Calculated properties

formula, space group, case, experimental value, theory, remark, result
trigonal selenium, -, -, "hole mass 1.4 m_e (trigonal, density-of-states)", DFT-LDA, doubtful: it relaxed to a cell whose proportions differ from the given one's by over 8%, hole effective mass (harmonic mean over directions) 0.129 m0
MgCaAsI, Pmm2, -, -, PBE+D3, doubtful, hole effective mass (harmonic mean over directions) 1.875 m0
Sn3ZrS8, -, "2D slab, biaxial in-plane strain ε = -1.2%", -, GGA-PBE, -, hole effective mass (harmonic mean over directions) 0.364 m0; total energy per atom referenced to zero strain 3.050 meV atom⁻¹; mean normal membrane stress (tension positive) -1.048 N/m
GaAlO3, Pnma, -, -, r2SCAN+rVV10, -, hole effective mass (harmonic mean over directions) 1.781 m0
KLiTaNbO6, R3, -, -, GGA-PBE, doubtful, hole effective mass (harmonic mean over directions) 3.998 m0
Al2GaB3N6, Amm2, -, -, PBE+D3(BJ), doubtful, hole effective mass (harmonic mean over directions) 0.862 m0
In3YO6, R3, -, -, GGA-PBEsol, doubtful, hole effective mass (harmonic mean over directions) 3.284 m0
Ga2AlN3, Cm, -, -, AM05, -, hole effective mass (harmonic mean over directions) 0.516 m0
ordered Mg0.5Zn0.5O, R3m, -, -, GGA-PBEsol, -, hole effective mass (harmonic mean over directions) 0.780 m0
TiCu2MgO4, C2/m, "+3% biaxial strain in (100), no Poisson relaxation", -, GGA-PBE, doubtful, hole effective mass (harmonic mean over directions) 4.000 m0; total energy per atom referenced to zero strain 14.26 meV atom⁻¹
rubidium aluminate, Pna2_1, biaxially strained by -1% in the (001) plane, -, GGA-PBE, doubtful, hole effective mass (harmonic mean over directions) 1.711 m0
ordered In0.5GaAl0.5S3, R3, -, -, revPBE+D3(BJ), -, hole effective mass (harmonic mean over directions) 0.640 m0
Sn3CdO4, P4mm, -, -, rVV10, -, hole effective mass (harmonic mean over directions) 1.010 m0
BiSH, P4/nmm, -, -, revPBE, -, hole effective mass (harmonic mean over directions) 0.507 m0
CaH2O2, P-3m1, -, -, rSCAN, -, hole effective mass (harmonic mean over directions) 1.314 m0
SnMg6O7, R-3m, -, -, GGA-PBE, -, hole effective mass (harmonic mean over directions) 1.376 m0
GaAl3O6, Cm, -1.5% biaxial strain in the (001) plane, -, GGA-PBEsol, doubtful, hole effective mass (harmonic mean over directions) 2.857 m0
VNbO5, Cm, -, -, GGA-PBE, -, hole effective mass (harmonic mean over directions) 2.372 m0
LuYSi2O7, C2, "+1.6% uniaxial deformation along [001], cell otherwise fixed", -, r2SCAN meta-GGA, doubtful, hole effective mass (harmonic mean over directions) 2.758 m0
gallium phosphate, I-4, uniaxial [110] strain of +2.4%, -, DFT-LDA, doubtful, hole effective mass (harmonic mean over directions) 3.917 m0
ordered Sc0.5In0.5N, P4/mmm, -, -, DFT-LDA, doubtful, hole effective mass (harmonic mean over directions) 0.497 m0
LiGe3P3, Pmc21, -, -, GGA-PBE, -, hole effective mass (harmonic mean over directions) 0.398 m0
MgPb3O4, I4mm, -, -, DFT-LDA, doubtful, hole effective mass (harmonic mean over directions) 2.839 m0
ordered Hf0.5Ti0.5O2, I4_1md, under an applied pressure of 15 GPa, -, GGA-PBE, -, hole effective mass (harmonic mean over directions) 1.976 m0
Cd2SeS, P-4m2, "+2% uniaxial strain along [100], other dimensions held", -, PBE+D3(BJ), -, hole effective mass (harmonic mean over directions) 0.219 m0
Pb2HfTiO6, P4/mmm, -, -, GGA-PBE, -, hole effective mass (harmonic mean over directions) 0.442 m0
ordered Cd0.8Zn0.2Se, Imm2, -, -, GGA-PBE, -, hole effective mass (harmonic mean over directions) 0.159 m0; Hill shear modulus 16.81 GPa; Hill Young's modulus EH 45.02 GPa
ordered CdS0.75Te0.25, Cm, -, -, AM05, -, hole effective mass (harmonic mean over directions) 0.259 m0
Y2ScInN4, R3m, -, -, r2SCAN meta-GGA, -, hole effective mass (harmonic mean over directions) 0.445 m0
MgMnTe2, P3m1, -, -, GGA-PBEsol, not the ground state, hole effective mass (harmonic mean over directions) 0.291 m0; Hill shear modulus 10.70 GPa; Hill Young's modulus EH 29.51 GPa; C11 57.12 GPa; C12 35.81 GPa; C13 30.08 GPa
antimony selenide, Pnma, "+1.5% uniaxial deformation along [010], cell otherwise fixed", -, PBE+D3(BJ), -, "hole effective mass (harmonic mean over directions) 0.413 m0; total energy per atom referenced to zero strain 1.402 meV atom⁻¹; uniaxial stress (+ tensile, − compressive) 1.176 GPa"
Ga2Zn2CdO6, R3m, -, -, GGA-PBE, -, hole effective mass (harmonic mean over directions) 0.995 m0